Q: What does r²SCAN+rVV10 give for the etch step *MoO2Cl + *Cl → MoO2Cl2(g) (the Mo is an adatom, and takes Cl from the terrace) on Mo(110) with its terrace covered by 5.4 Cl per nm² (in-plane supercell area: 1.12 nm2) (remark: not checked against measurements; the initial surface has a lower form)?
A: The reaction energy including product desorption is 4.79 eV and the reaction energy to the adsorbed products, before desorption is -0.21 eV.

Task: estimate the rev-vdW-DF2 on r²SCAN+rVV10 geometries result for the reaction Si-CH3 + H2 → Si-H + CH4 of one molecule with one Si-CH3 bond in organosilicate glass (SiCOH) with one methyl group to three Si (modelled as Si30C10O55H30) (at one 1.83 Å bond picked as typical, with the attacked Si bonded to 3 O and 1 C, and the leaving C to 3 H and 1 Si at angles of 110°, 111° and 112° to the bond) (remark: the same calculation in r2SCAN+rVV10 missed its lab check on reaction energies; the glass is a bond-switching model).
Answer: ΔE_r (free gas + empty glass → reacted glass + free gaseous byproduct, < 0 if favorable) -0.02 eV

Task: estimate the r²SCAN+rVV10 result for the etch step *InCl2 + Cl2(g) → *InCl2-Cl + Cl (on 1 As and 1 In) (Cl2 splitting its Cl-Cl bond; once the site has reacted with 2 Cl2) on clean In₀.₅Ga₀.₅As(110) (in-plane supercell area: 1.46 nm2) (remark: not checked against measurements; a surface atom is also pulled from its site; the alloy is an ordered stand-in; the reacting atom has left the lattice).
Answer: energy change from the separated reactants to the product -1.98 eV

Q: What does r²SCAN on r²SCAN+rVV10 geometries give for the reaction Si-H + H2O → Si-OH + H2 of one molecule with one Si-H bond in hydrogenated amorphous silicon nitride (SiN:H) with 20% H (modelled as Si44N62H26) (mean over 3 typical bonds) (remark: the same calculation in r2SCAN+rVV10 missed its lab check on reaction energies; the glass is a bond-switching model)?
A: The ΔE_r (free gas + empty glass → reacted glass + free gaseous byproduct, < 0 if favorable) is -1.02 eV.

Task: estimate the rev-vdW-DF2 result for the decomposition of surface-bound Co(CH₂CHCH₂)(CO)₂ to surface-bound Co(CH₂CHCH₂)(CO) and CO on silicon-terminated CoSi₂(111) (remark: this method puts whole depositions too far uphill).
Answer: reaction energy with each species adsorbed separately -1.14 eV

Q: What does r²SCAN+rVV10//rev-vdW-DF2 give for H atom transfer from adsorbed CNH₂ to the Si-terminated (112) surface of tetragonal MoSi₂, leaving CNH* (remark: not checked against measurements)?
A: The reaction energy with each species adsorbed separately is -0.21 eV.

Task: estimate the RPBE//rev-vdW-DF2 result for the loss of one H atom from adsorbed CFCOH to the Cu(111) surface, leaving CFCO* and H* (remark: not checked against measurements).
Answer: reaction energy with each species adsorbed separately 0.42 eV

Task: estimate the RPBE//r²SCAN+rVV10 result for the reaction SiH2* → SiH* + H* (decomposition of an adsorbed fragment; the group's H moves to a surface Ge atom that is bonded to its site) bridging neighbouring atoms of two dimers in one row (Ge and Ge) on otherwise clean Ge(001)-2x1 strained in plane by +1.5% (2.64 nm² simulation cell) (remark: not checked against measurements; a state with two lone dangling bonds may have a lower, spin-polarized form).
Answer: energy of the products relative to the reactants 0.23 eV

Q: What does optB88-vdW//rev-vdW-DF2 give for the WBr₅ + Si → WBr₄ + SiBr reaction with all species adsorbed on W(110) (remark: this method puts whole depositions too far uphill)?
A: The reaction energy with each species adsorbed separately is -0.28 eV.

Q: What does r²SCAN+rVV10//rev-vdW-DF2 give for the reaction AlCl* + H* → Al* + HCl* on Ru(0001) (remark: this method puts whole depositions too far uphill)?
A: The reaction energy with each species adsorbed separately is 2.27 eV.

Task: estimate the rev-vdW-DF2 result for the formation of AlCl* and acac* from Al(acac)Cl* on the Al/Ni-terminated (110) face of NiAl (acac: acetylacetonate) (remark: this method puts whole depositions too far uphill).
Answer: reaction energy with each species adsorbed separately 1.07 eV

Q: What does r²SCAN on r²SCAN+rVV10 geometries give for the reaction Hf-O + HF → Hf-F + H-O of one molecule with one Hf-O bond in amorphous phase of HfAl₂O₅ (site: one bond selected for low TS energy, length: 2.01 Å, attacked Hf neighbours: 6 O, leaving O neighbours: 2 Al + 1 Hf, angles to the bond at O: 107°, 136°) (remark: the same calculation in r2SCAN+rVV10 missed its lab check on reaction energies; a learned potential made the glass; other bonds change too; the search is unsure in glasses with a metal; the molecule falls apart with no barrier; the attacked bond doesn't fully break)?
A: The Δ_rE relative to the infinitely separated molecule and glass, negative if exoergic is -0.03 eV.